Calculated properties

compound; symmetry; system; method; remark; result
RuCu2Al3; P-3m1, #164; -; GGA-PBEsol; -; "density of states within about 0.2 eV of the Fermi level 0.308 states/eV per atom; shear modulus (Hill average) 65.90 GPa; Young's modulus (Hill average) 173.8 GPa; elastic constant C11 290.2 GPa; elastic constant C12 114.7 GPa; elastic constant C13 83.09 GPa"
K2Ga2S2TeSe; Pm, #6; -; PBEsol0; -; calculated smallest direct gap 2.636 eV
CaLa2VO6; R-3, #148; -; r2SCAN+D3(BJ); -; calculated band gap 0.7 eV
ordered Ga0.75Al0.25Sb; P-43m, #215; -; GGA-PBEsol; without LO-TO splitting; top optical phonon 313 cm⁻¹
niobium monoxide; Pm-3m, #221; under uniaxial strain of +1% in the [111] direction; GGA-PBEsol; without LO-TO splitting; top optical phonon 503 cm⁻¹
Cu4SiGeTe6; Cm, #8; -; GGA-PBEsol; -; "density of states within about 0.4 eV of the Fermi level 0.222 states/eV per atom; shear modulus (Hill average) 24.22 GPa; Young's modulus (Hill average) 64.04 GPa; highest zone-centre vibration of the computed cell 338.5 cm⁻¹; energy of mixing from Cu2GeTe3 and Cu2SiTe3 in the Imm2 structure -0.960 meV/atom; Poisson's ratio (Hill average) 0.322"
ordered Sr0.5Ca0.5O; R-3m, #166; ε_biax = -4.5% in the (11-20) plane; AM05; -; volume 14 Å³ per atom
D019 MoRh3; P63/mmc; -; GGA-PBEsol; -; "density of states within about 0.4 eV of the Fermi level 0.791 states/eV per atom; highest zone-centre vibration of the computed cell 244.1 cm⁻¹"